crystal, symmetry, case, functional, calculated electronic band gap [eV]
CaI4Sr, P2/m, "biaxially strained by +2% in the (100) plane, cell otherwise fixed", rVV10, 3.27
RuPt, P4/mmm, +5.4% shear strain between [100] and [001], DFT (r2SCAN), 0.00